1. In3AlGa2N6 (P31m): r2SCAN formation energy -0.44 eV/atom
2. Cd7Se2Te5 (R3m): PET-OMat-S (machine-learned potential) formation energy -0.50 eV/atom
3. RuNi3N (C2/m): PET-OMat-S (machine-learned potential) formation energy 0.15 eV/atom
4. Al3PAs2 (Imm2): LDA formation energy -0.54 eV/atom
5. ordered In0.25Al0.75Sb (Pmm2): RPBE+D3 (remark: doubtful: it includes the strain energy of another functional's geometry) formation energy -0.16 eV/atom
6. HfSTe (P-6m2): optB88-vdW (remark: doubtful: it includes the strain energy of another functional's geometry) formation energy -1.09 eV/atom
7. ZrTi2N3 (P-3m1): PBEsol (remark: doubtful: it includes the strain energy of another functional's geometry) formation energy -1.92 eV/atom
8. ordered Ga1.5Al0.5O3 (Cm): PBEsol (remark: doubtful: it includes the strain energy of another functional's geometry) formation energy -2.16 eV/atom